Simulation summary

DFT-HSE06 predicts that Ca24Co5InO36 in P-3 has a cell volume per atom of 12.3 Å³ per atom. r²SCAN+U gives Ba2NiUO6 in Fm-3m a cell volume per atom of 14.6 Å³ per atom. DFT-r2SCAN gives Mg2PtAl in P63/mmc a cell volume per atom of 17.7 Å³ per atom. vdW-DF3-opt2 gives rhombohedral Sb₈Te₃ in R3̄m a cell volume per atom of 31.8 Å³ per atom. DFT-PBEsol gives monoclinic C₄O₃Zr₈ in C2/m a cell volume per atom of 13.1 Å³ per atom. r²SCAN+U gives triclinic CaFe₃Mg₄O₄₈P₁₆ in P1̄ a cell volume per atom of 12.3 Å³ per atom. r²SCAN+rVV10 gives triclinic Bi₂₄PdS₄₈Sb₇ in P1 a cell volume per atom of 26.0 Å³ per atom. r²SCAN+rVV10 predicts that tetragonal Cd₂OS in I4̄2d has a cell volume per atom of 20.0 Å³ per atom. DFT-r2SCAN gives monoclinic GaSiY₂ in P2₁/m a cell volume per atom of 22.8 Å³ per atom. DFT-r2SCAN gives ZrNbO4 in C2/m a cell volume per atom of 14.0 Å³ per atom. DFT-r2SCAN predicts that tetragonal Ba₂Ge₂MgO₇ in P4̄2₁m has a cell volume per atom of 16.3 Å³ per atom. DFT-PBEsol gives orthorhombic N₃ScZr₂ in Immm a cell volume per atom of 11.6 Å³ per atom.